Computed values

Task: estimate the B2GP-PLYP-D3(BJ)//ωB97X-D3(BJ) result for the gas-phase dissociative ionization e⁻ + ReO(NMe2) → ReO + NMe2⁺ + 2 e⁻ (remark: not checked against measurements; a ground state's spin is unsure; lacks the spin-orbit correction; the ion is taken intact, though it has a lower isomer).
Answer: thermochemical threshold at 0 K 12.92 eV

Task: estimate the r2SCAN+rVV10 result for the reaction AlMe3 → AlMe2* + Me* (AlMe3 = trimethylaluminium) at a full inhibitor layer of (dimethylamino)trimethylsilane (bound by SiMe3(NMe2) → SiC5H14N* + ½ H2; 1.9 per nm²), less one molecule per cell, on bare ruthenium(0001) (surface cell area 1.57 nm²) (remark: not checked against measurements).
Answer: reaction energy to the adsorbed products, relative to the separated reactants -2.27 eV

Q: What does a mean-field microkinetic model on rev-vdW-DF2 (worse than guessing on published processes) give for thermal ALD of NiAl on Al/Ni-terminated NiAl(110) using Ni(CO)₄ and then Al(C₂H₅)₃ (doses: 10 Pa for 2 s then 100 Pa for 10 s, with 5 s purges) (remark: this model missed its lab check; growth from the precursor alone may be false; the model has no sink for the precursor's carbon, so any that stays limits growth; no growth of NiAl, with solid C favoured; that may be false, as this functional puts deposition too far uphill; not yet steady)?
A: The net Al GPC at 100 °C is 0.00 atoms/nm², the net Ni GPC at 100 °C is 0.0077 atoms/nm², the net Al GPC at 200 °C is 0.051 atoms/nm² and the net Ni GPC at 200 °C is 0.032 atoms/nm².

Task: estimate the DFT-r2SCAN result for an added chlorine atom in amorphous Ti₃₇Al₂₇C₃₆ (in one cell, at the highest saddle of the easiest endless path, with nearby atoms Al 2.22, Al 2.26, Ti 2.35, Al 2.54 Å away) (remark: a learned potential made the glass).
Answer: partial charge on chlorine from Bader analysis -1.26 e, approximate partial atomic volume of chlorine 16.0 Å³ and greatest distance moved by a host atom (one of the aluminum atoms) 0.79 angstrom

Q: What does transition-state theory on ωB97M-V//r2SCAN+rVV10 give for dicarbonyl(cyclopentadienyl)cobalt adsorbed on amorphous Si₃N₄ with 4.3 NH₂ and 4.3 NH per 100 Å² of surface (surface cell area 1.16 nm²) (remark: not checked against measurements; one patch of a glass that a learned potential made; the slab has a lower form)?
A: The Arrhenius activation energy Ea,des for desorption of the intact molecule, T = 250 °C is 0.66 eV, the log10(k_des/s⁻¹) for molecular desorption at 150 °C is 9.1, the log10(k_des/s⁻¹) for molecular desorption at 250 °C is 10.7, the log10(k_des/s⁻¹) for molecular desorption at 350 °C is 11.7 and the log10(k_des/s⁻¹) for molecular desorption at 450 °C is 12.4.

Task: estimate the B2GP-PLYP-D3(BJ)//ωB97X-D3(BJ) result for the gas-phase ion-pair formation e⁻ + IrCp(CO)(PF3) → IrCp(PF3)⁻ + CO⁺ + e⁻ (remark: not checked against measurements).
Answer: thermochemical threshold at 0 K 15.42 eV

Q: What does ωB97M-V//PBE0-D3(BJ) give for the gas-phase reaction As(nPr)3 → As(nPr)2 + nPr?
A: The enthalpy of bond dissociation at 298 K is 262.3 kJ/mol, the reaction Gibbs energy, ΔrG, at T = 298 K and p = 1 bar is 201 kJ/mol, the reaction Gibbs energy, ΔrG, at T = 500 K and p = 1 bar is 157 kJ/mol and the reaction Gibbs energy, ΔrG, at T = 700 K and p = 1 bar is 113 kJ/mol.

Q: What does rev-vdW-DF2 give for Rh(acac)3 adsorbed on Rh(111) precovered with 3.8 CO per nm² (1.57 nm² cell, acac: acetylacetonate) (remark: this method missed its lab check on clean surfaces)?
A: The binding energy to the surface (negative if bound) is -2.97 eV and the E_ads − E_ads(clean surface), positive if weaker is -0.53 eV.

Q: What does DFT-HSE06 give for an O vacancy near the interface of amorphous HfO2 on amorphous InGa3Zn2O8 (3.0 Å into the amorphous HfO2 from interface 2, at a site bonded to 3 Hf) (remark: one site in one model)?
A: The total spin moment in charge state 0 is 0.00 Bohr magnetons and the shortest Hf–Hf internuclear distance across the vacancy with defect charge q = 0 is 3.35 angstrom.

Task: estimate the PBEsol + Landauer transport result for the antiphase boundary on (0 1 1) with displacement vector 1/2[1 0 0] in fluorite AuAl2 (remark: the same calculation in r2SCAN missed its lab check on pure metals' clean boundaries).
Answer: area-specific resistance 0.586 fΩ m², R̄ 29.7 % and Landauer conductance divided by cross-sectional area 0.5079 ×10¹⁵ S/m²

Q: What does r2SCAN+rVV10//rev-vdW-DF2 give for the reaction N2H4* + F* → NH2NH* + HF* on Mo(321) (remark: not checked against measurements)?
A: The ΔrE for separately adsorbed species is 1.12 eV.

Task: estimate the r2SCAN+rVV10//rev-vdW-DF2 result for SiOH_ad → OH_ad + Si_ad on Si-terminated Mo₅Si₃ (110) (remark: not checked against measurements).
Answer: ΔrE for separately adsorbed species 0.38 eV

Q: What does ωB97X-D3(BJ) give for gaseous GeF(OH) (name: fluoro(hydroxo)germanium)?
A: The Ge–F interatomic distance is 1.770 angstrom, the Ge–O interatomic distance is 1.771 angstrom and the bond angle ∠(F–Ge–O) is 97 deg.

Task: estimate the rev-vdW-DF2 result for HfCl₄ on Si-terminated HfSi(210) (b < c < a setting) (remark: this method missed its lab check on binding energies).
Answer: harmonic Gibbs free energy of adsorption at 10 Pa and 200 °C -1.31 eV, harmonic Gibbs free energy of adsorption at 10 Pa and 300 °C -1.04 eV and harmonic Gibbs free energy of adsorption at 10 Pa and 400 °C -0.77 eV

Q: What does r2SCAN+rVV10 give for rock salt GaN with Mg on 25% of the cation sites and Si on 25% of the cation sites (stress-free, one quasi-random Ga24Mg12Si12N48 cell)?
A: The V/N_cation is 18.08 Å³.

Task: estimate the DFT-r2SCAN result for a Ga atom (neighbours O at 1.82, 1.83 and 1.90 Å; H at 2.20 Å; nearest metal Zn at 2.74 Å; 1.72 Å from the defect) with the most spin in its sphere at an O vacancy holding one H (charge 0; as H on metal; the missing O was bonded to 1 In, 2 Ga and 1 Zn; nearest metals Ga at 1.7 Å, In at 1.8 Å, Ga at 2.1 Å, Zn at 2.6 Å and Zn at 3.6 Å) in amorphous In-Ga-Zn oxide (In:Ga:Zn = 1:2:1) (remark: not checked against measurements; a learned potential made the glass; this method's Ga and In couplings were 30 to 70% too small in two measured radicals; the isotropic part lacks core polarization; this form is never the stable one in HSE06).
Answer: ⁶⁹Ga Fermi-contact hyperfine constant 1295 MHz, smallest-magnitude principal value of the ⁶⁹Ga hyperfine tensor 1229 MHz, ⁶⁹Ga hyperfine principal value (intermediate in magnitude) 1234 MHz and ⁶⁹Ga hyperfine principal value (largest in magnitude) 1422 MHz

Q: What does HISS give for vacant O site in amorphous In–Ga oxide (In:Ga = 3:1) (S3 (180-atom structural model)) (remark: a learned potential made the glass; not checked against measurements)?
A: The long-range diffusion barrier relative to the most stable site, q = +2 is 1.33 eV.

Q: What does DFT (LDA) give for wurtzite AlN with Gd on 8.33% of the cation sites ((0001) film at +1% biaxial strain, one quasi-random Al44Gd4N48 cell, uniform polarization reversal through the layered hexagonal structure)?
A: The Ps along c (ΔP/2) is 122.9 μC/cm².

Q: What does r2SCAN+rVV10 give for vacancy-compensated La-doped Pca2₁ Hf₀.₅Zr₀.₅O₂, La on 6.25% of cation sites and vacancies on 1.56% of O sites ((111) film, equibiaxial strain +2%, one SQS realization, cell contents Hf₁₅Zr₁₅La₂O₆₃) (remark: not checked against measurements)?
A: The one third of the trace of the static dielectric tensor at fixed strain is 27.9, the static dielectric constant perpendicular to the film plane at constant strain is 26.2, the orientationally averaged ε∞ is 4.85, the static dielectric tensor component ε11 at fixed strain, with 1 along the long axis a is 22.5, the clamped static relative permittivity along b is 28.0 and the static relative permittivity εr along the polar c-axis at constant strain is 33.3.

Task: estimate the LAK ΔSCF on r2SCAN geometries result for a Zn atom (neighbours O at 1.88, 1.96 and 2.02 Å; H at 1.66 Å; nearest metal Zn at 2.84 Å; 1.66 Å from the defect) at an O vacancy holding one H (charge -1; as H on metal; the missing O was bonded to 1 Ga and 3 Zn; nearest metals Zn at 1.4 Å, Zn at 1.9 Å, Zn at 2.0 Å, Ga at 2.3 Å and Zn at 3.3 Å) in amorphous Ga-Zn oxide (Ga:Zn = 1:5) (remark: not checked against measurements; a learned potential made the glass; it may ionize in a larger cell; metals trap two of the electrons, and in HSE06 such forms are almost never as stable as charge +1; without the cell's charged background, about 0.2 eV higher per unit of positive charge).
Answer: ΔBE(Zn 2p) relative to the Zn mean in the defect-free film -0.08 eV

Q: What does ωB97M-V//ωB97X-D3(BJ) give for the gas-phase ion-pair formation e⁻ + BMe2F → BMeF⁺ + CH3⁻ + e⁻ (remark: not checked against measurements)?
A: The thermochemical threshold at 0 K is 11.31 eV.

Task: estimate the PBEsol ΔSCF on r2SCAN+rVV10 geometries result for a surface Hf atom (bonded to 6 O, and to Br of the adsorbate; 1.3 Å below the adsorbate-free surface's top heavy atom) beside reacted HBr (split into Br (on Hf) and H (on O)) on bare monoclinic-phase HfO₂ (1̄11) substrate (adsorbed at a surface density of 0.76 × 10¹⁴ per cm²) (remark: its lab check passed, but had no case like this; other products may be lower; less sure for a transition metal in a compound).
Answer: Hf 4f7/2 binding energy shift relative to the substrate peak 0.07 eV

Task: estimate the ωB97M-V//r2SCAN+rVV10 result for the reaction C6H4N3* + H2O → benzotriazole + OH* at a full inhibitor layer of benzotriazole (bound by benzotriazole + OH* → C6H4N3* + H2O; 2.1 per nm²) on amorphous SiO₂ surface with an OH density of 4.1 nm⁻² (surface cell area 1.45 nm²) (remark: r2SCAN+rVV10 missed its lab check on layers' densities and losses; a higher saddle may lie on the way; one patch of a glass that a learned potential made; the slab has a lower form).
Answer: energy barrier with respect to the adsorbed state 0.77 eV and ETS relative to the separated reactants 0.09 eV

Q: What does RPBE give for V_Al in HfAl₃ [I4/mmm, No. 139] (Al3Ti-type structure) (remark: the same calculation in r2SCAN missed its lab check on diffusion in compounds)?
A: The migration barrier in the basal plane is 1.09 eV, the Ea for diffusion in the a–b plane, formation energy included, stoichiometric material at 300 °C is 3.02 eV, the migration energy Em (∥ c) is 1.10 eV and the Q∥c (formation plus migration), stoichiometric crystal at 300 °C is 3.03 eV.